Q: What does r2SCAN give for intermetallic Nb₃VW₄ in No. 123?
A: The lightness (L*) is 80, the colour parameter a* is 1, the color parameter b* is 1 and the chroma C* is 1.

Q: What does r2SCAN give for Zn4GaSn in F-43m?
A: The lightness (L*) is 96, the colour parameter a* is 0.00, the color parameter b* is 0.00 and the chroma C* is 0.00.

Q: What does r2SCAN give for Zr2TiAg2 in Cmmm?
A: The lightness (L*) is 84, the colour parameter a* is 0.00, the color parameter b* is 0.00 and the chroma C* is 0.00.

Task: estimate the r2SCAN result for Sc6PtP2S3 in C2/m.
Answer: lightness (L*) 60, colour parameter a* 6, color parameter b* -7 and chroma C* 9

Q: What does r2SCAN give for RhPdGe₂ (rhodium palladium germanide) in No. 11?
A: The lightness (L*) is 77, the colour parameter a* is -1, the color parameter b* is 2 and the chroma C* is 2.

Q: What does r2SCAN give for Y3Rh2IrIn3 in P-62m?
A: The lightness (L*) is 74, the colour parameter a* is -1, the color parameter b* is -5 and the chroma C* is 6.

Task: estimate the r2SCAN result for intermetallic SrSn₂ in No. 227.
Answer: lightness (L*) 87, colour parameter a* 2, color parameter b* 18 and chroma C* 18

Task: estimate the r2SCAN result for ScVB₃ (scandium vanadium boride) in No. 63.
Answer: lightness (L*) 75, colour parameter a* 2, color parameter b* -1 and chroma C* 2

Q: What does r2SCAN give for Co₂NiSi (cobalt nickel silicide) in No. 119?
A: The lightness (L*) is 83, the colour parameter a* is -2, the color parameter b* is 3 and the chroma C* is 4.

Q: What does r2SCAN give for intermetallic Ho₂Ni₂Al in No. 71?
A: The lightness (L*) is 79, the colour parameter a* is 0.00, the color parameter b* is 2 and the chroma C* is 2.

Q: What does r2SCAN give for intermetallic Ag₇Au₅ in No. 25?
A: The lightness (L*) is 95, the colour parameter a* is -8, the color parameter b* is 33 and the chroma C* is 34.

Q: What does r2SCAN give for HoAuGe (holmium gold germanide) in No. 186?
A: The lightness (L*) is 82, the colour parameter a* is -3, the color parameter b* is -1 and the chroma C* is 4.

Task: estimate the r2SCAN result for intermetallic Au₂ZnGa₂ in No. 194.
Answer: lightness (L*) 85, colour parameter a* 2, color parameter b* -4 and chroma C* 4

Task: estimate the r2SCAN result for YRuRhP2 in I-4m2.
Answer: lightness (L*) 75, colour parameter a* 2, color parameter b* 4 and chroma C* 4

Q: What does r2SCAN give for Ca2Au4Ga3Sn in P-4m2?
A: The lightness (L*) is 85, the colour parameter a* is -3, the color parameter b* is 10 and the chroma C* is 10.

Task: estimate the r2SCAN result for Ni₉GeAs₂ in No. 123.
Answer: lightness (L*) 85, colour parameter a* 0.00, color parameter b* 10 and chroma C* 10

Q: What does r2SCAN give for LaZnGa2Al in I-4m2?
A: The lightness (L*) is 80, the colour parameter a* is -1, the color parameter b* is 0.00 and the chroma C* is 1.

Q: What does r2SCAN give for Sc2GeAs in Cmcm?
A: The lightness (L*) is 72, the colour parameter a* is -3, the color parameter b* is 1 and the chroma C* is 4.

Task: estimate the r2SCAN result for intermetallic HfRhPdPt in No. 47.
Answer: lightness (L*) 78, colour parameter a* 1, color parameter b* -5 and chroma C* 5

Q: What does r2SCAN give for LaRuC₂ (lanthanum ruthenium carbide) in No. 38?
A: The lightness (L*) is 72, the colour parameter a* is 1, the color parameter b* is 2 and the chroma C* is 2.

Q: What does r2SCAN give for intermetallic Ca₃Au₄Sn in No. 166?
A: The lightness (L*) is 85, the colour parameter a* is -3, the color parameter b* is 4 and the chroma C* is 4.

Q: What does r2SCAN+rVV10 give for Y₄ScTe₅ (yttrium scandium telluride) in No. 87?
A: The lightness (L*) is 55, the colour parameter a* is 23, the color parameter b* is 19 and the chroma C* is 29.

Q: What does r2SCAN give for ScZrGa4 in Immm?
A: The lightness (L*) is 76, the colour parameter a* is 1, the color parameter b* is -2 and the chroma C* is 2.

Task: estimate the r2SCAN result for CrUS₃ (chromium uranium sulfide) in No. 62.
Answer: lightness (L*) 57, colour parameter a* 2, color parameter b* -5 and chroma C* 5

Task: estimate the r2SCAN result for Y₂Ru₅B₄ (yttrium ruthenium boride) in No. 69.
Answer: lightness (L*) 72, colour parameter a* 1, color parameter b* 0.00 and chroma C* 1

Q: What does r2SCAN give for Mo2SbSe2 in P21/m?
A: The lightness (L*) is 72, the colour parameter a* is -1, the color parameter b* is -2 and the chroma C* is 2.

Q: What does r2SCAN give for V₄C₂PS in No. 187?
A: The lightness (L*) is 77, the colour parameter a* is -4, the color parameter b* is 8 and the chroma C* is 9.

Task: estimate the r2SCAN result for Y₆TeSe₃S₂ in No. 12.
Answer: lightness (L*) 78, colour parameter a* 0.00, color parameter b* 34 and chroma C* 34

Q: What does r2SCAN give for BaIn₂Ge (barium indium germanide) in No. 63?
A: The lightness (L*) is 80, the colour parameter a* is 0.00, the color parameter b* is 1 and the chroma C* is 1.

Task: estimate the r2SCAN result for Zr4AuC2P in P-6m2.
Answer: lightness (L*) 68, colour parameter a* -6, color parameter b* -7 and chroma C* 9

Task: estimate the r2SCAN result for Zr2NbSi2 in P4/mbm.
Answer: lightness (L*) 74, colour parameter a* 2, color parameter b* 1 and chroma C* 2

Q: What does r2SCAN give for Mg2Rh3In in P4/mmm?
A: The lightness (L*) is 79, the colour parameter a* is -2, the color parameter b* is 4 and the chroma C* is 4.